As2Rh2SSe (P21) / GW (G0W0@r2SCAN) / theoretical band gap 1.81 eV